crystal, space group, case, theory, remark, direct multiphonon capture cross-section at 300 K (hole capture at charge -2) [cm²]
wurtzite GaN, P63mc, "B on Ga's site next to a vacancy of Ga, net spin 2 μB at charge -1 and 1 μB at charge -2", r²SCAN + one-dimensional multiphonon theory with HSE06 coupling, "from an extrapolated curve; other routes probably dominate; such values missed their lab check badly, and real capture can be far faster", 1.9e-19